- CH2NH(ads) → CHNH(ads) + H(ads) on Al-terminated γ-TiAl(110): optB88-vdW//rev-vdW-DF2 (remark: not checked against measurements) reaction energy (each species adsorbed separately) -0.41 eV
- a-SiO2 surface, OH coverage 4.1 nm⁻², reaction O-H* + O-GaEt2* → (O)2GaEt* + C2H6 (later ligand exchange; following O-H* + GaEt3 → O-GaEt2* + C2H6; the grafted Ga is bonded to one O and one OH of the surface), 1.45 nm² cell: HSE06-D3(BJ)//r2SCAN+rVV10 (remark: not checked against measurements; one patch of a glass that a learned potential made) reaction energy (to the separated products) -0.27 eV, reaction energy (to the adsorbed products, before desorption) -0.52 eV, desorption energy of the gaseous product 0.24 eV
- the reaction CH3C(O)O* + O* → CH2C(O)O* + OH* on Rh(211): RPBE//rev-vdW-DF2 (remark: not checked against measurements) reaction energy (each species adsorbed separately) 0.78 eV
- CH2C(O)CHC(C)O* dissociation into CC(O)CHCO* and CH2* on Co(0001): optB88-vdW//rev-vdW-DF2 (remark: not checked against measurements) reaction energy (each species adsorbed separately) 0.77 eV
- MoBr3(ads) → MoBr2(ads) + Br(ads) on the Mo(111) surface: optB88-vdW//rev-vdW-DF2 (remark: this method puts whole depositions too far uphill) reaction energy (each species adsorbed separately) -0.24 eV
- the reaction CH3CHC(O)CHCCHC* → CH2CHC(O)CHCCHC* + H* on Ru(0001): optB88-vdW//rev-vdW-DF2 (remark: not checked against measurements) reaction energy (each species adsorbed separately) -0.38 eV
- hydroxylated ZrO2(-111) in the monoclinic phase, with 4.5 bridging OH/nm², reaction O-H* + Ru(tmm)(CO)3 → O-Ru(CO)3(tmm·H)* (Ru(tmm)(CO)3 = tricarbonyl(trimethylenemethane)ruthenium) at a full inhibitor layer of butanethiol (bound by BuSH + OH* → C4H9S* + H2O; 3.0 per nm²), less one molecule per cell,, 1.33 nm² cell: optB88-vdW//r2SCAN+rVV10 (remark: not checked against measurements; other bonds change too) reaction energy (from the separated reactants to the adsorbed products) -0.40 eV
- reaction Mo((CH3)3CN)2(N(CH3)2)N* + H* → Mo((CH3)3CN)2N* + HN(CH3)2* on Mo/N-terminated β-Mo2N(001): r2SCAN+rVV10//rev-vdW-DF2 (remark: this method puts whole depositions too far uphill; the program warned about an electronic state) reaction energy (each species adsorbed separately) 0.51 eV
- bare Cu(111), reaction [C4H4N]* + HfCl4 → Cl* + [C4H4N]HfCl3* at a full inhibitor layer of pyrrole (bound by pyrrole → C4H4N* + ½ H2; 4.0 per nm²), 1.48 nm² cell: r2SCAN+rVV10 (remark: not checked against measurements) reaction energy (from the separated reactants to the adsorbed products) -2.36 eV
- the reaction CH3C(CH2)CH3* → CH3C(CH2)CH2* + H* on Al/Rh-terminated RhAl(110): rev-vdW-DF2 (remark: not checked against measurements) reaction energy (each species adsorbed separately) -0.11 eV
- Si* + NbBr5* → SiBr* + NbBr4* on Si-terminated NbSi2(10-12): optB88-vdW//rev-vdW-DF2 (remark: this method puts whole depositions too far uphill) reaction energy (each species adsorbed separately) -0.70 eV
- otherwise unpassivated Si(001)-(2×1), reaction AsH* → As* + H* (decomposition of an adsorbed fragment; the group's H moves to a surface Si atom that is three or more bonds from its site) bridging neighbouring atoms of two dimers in one row (Si and Si), 2.36 nm² cell: r2SCAN+rVV10 (remark: not checked against measurements; the path was followed in a higher electronic state; the reference surface relaxed to a lower form) reaction energy -0.81 eV